Calculated properties

Formula, Symmetry, System, Theory, Result
ordered In0.25Ga0.75Sb, R3m, -, PET-OMat-S (machine-learned potential), formation energy from the elements -0.1 eV per atom
Fe3Co, Cmmm, +0.75% [001] uniaxial strain, MEAM (force field), E_strained − E_unstrained 0.453 meV/atom; applied uniaxial stress (σ > 0 for tension) 1.658 GPa
cesium cadmium triiodide, Pm-3m, -, DFT-r2SCAN, arithmetic mean of the Voigt and Reuss shear moduli 10.84 GPa; E_VRH 27.97 GPa; single-crystal elastic constant C11 38.67 GPa; single-crystal elastic constant C12 13.92 GPa; single-crystal elastic constant C44 9.93 GPa
Sc3GaAl2N6, Cm, -, DFT-PBEsol, conduction-band effective mass 0.28 m_0